{"compound": "Al2MgO4 spinel", "system": "zinc interstitial defect", "method": "HSE06 hybrid DFT", "remark": "a lower state may be missing; a charge may not be stable; a further charge may be stable; this method missed its lab check", "minimum stable charge state [e]": -2}
{"compound": "TiZrPb2O6", "space_group": "R3m", "system": "manganese replacing zirconium", "method": "r²SCAN with HSE06 band edges", "remark": "a further charge may be stable; this method missed its lab check", "minimum stable charge state [e]": -2}
{"compound": "orthorhombic YF3", "system": "hydrogen replacing fluorine, at the 8d position surrounded by 3 Y and 8 F atoms at 2.55 Å on average", "method": "r²SCAN with HSE06 band edges", "remark": "a further charge may be stable; the carriers may be the host's own; a charge may not be stable", "minimum stable charge state [e]": -4}
{"compound": "α-GeTe", "system": "gold interstitial defect", "method": "r²SCAN+rVV10 with HSE06 band edges", "remark": "a lower state may be missing; this method missed its lab check", "minimum stable charge state [e]": -1}
{"compound": "YAG (Al5Y3O12)", "system": "nickel interstitial defect", "method": "r²SCAN with HSE06 band edges", "remark": "a lower state may be missing; a further charge may be stable", "minimum stable charge state [e]": 0.00}
{"compound": "AlSb", "space_group": "F-43m", "system": "Rh on Al's site", "method": "r²SCAN+rVV10 with HSE06 band edges", "minimum stable charge state [e]": -2}
{"compound": "Zn2SnO4", "space_group": "P4122", "system": "interstitial F", "method": "r²SCAN with HSE06 band edges", "remark": "a lower state may be missing", "minimum stable charge state [e]": -1}
{"compound": "c-BN", "system": "gold interstitial defect", "method": "DD-RSH-CAM", "remark": "a lower state may be missing; a further charge may be stable; the guest may have taken a host atom's site; this method missed its lab check", "minimum stable charge state [e]": -1}